DFT results

Compound & Space group & Method & Volume [Å³/atom] \\
\hline
SrLa$_{3}$MgIn$_{3}$ & R3m & DFT (PBEsol) & 30.3 \\
MgAg$_{3}$ZnGa & P2$_{1}$/m & r2SCAN meta-GGA & 17.0 \\
Hg4SrZn3O8 & R-3m & MACE-MPA-0+D3(BJ) (machine-learned potential) & 15.2 \\
ZrTi$_{2}$Pd$_{5}$ & Imm2 & DFT (PBEsol) & 15.8 \\